Calculated properties

compound & case & theory & remark & result \\
\hline
Zn2SnO4 (P4122) with Mo at 3.12% of the Zn positions and a dopant density of 7.7×10^20 cm^-3 & neutral dopant in a periodic supercell, site coordinated by 6 O, undoped r2SCAN lattice parameters, without SOC & r2SCAN & not checked against measurements & supercell magnetic moment per dopant atom 3.01 Bohr magnetons; local magnetic moment of Mo 2.50 Bohr magnetons; moment carried by the atoms neighbouring molybdenum 0.13 Bohr magnetons \\
Mn-doped ZnO (P63mc, 2.78% of Zn sites substituted, 1.2×10²¹ cm⁻³) & without spin-orbit coupling, periodic arrangement of neutral dopant atoms, undoped bulk r2SCAN cell dimensions & HSE06 on r2SCAN geometries & not checked against measurements & supercell magnetic moment per dopant atom 5 Bohr magnetons; local magnetic moment of Mn 4.50 Bohr magnetons; moment carried by the atoms neighbouring manganese 0.16 Bohr magnetons \\
P-4m2 GaAlAs2 with 6.8×10²⁰ O atoms/cm³ occupying 3.12% of the As positions & ordered alloy host, neutral periodic dopants, undoped r2SCAN lattice kept, Wyckoff site symmetry m, no SOC & TASK on r2SCAN geometries & not checked against measurements; another form is close in energy, and other methods may prefer it & supercell magnetic moment per dopant atom 1 Bohr magnetons; local magnetic moment of O 0.04 Bohr magnetons; moment carried by the atoms neighbouring oxygen 0.32 Bohr magnetons \\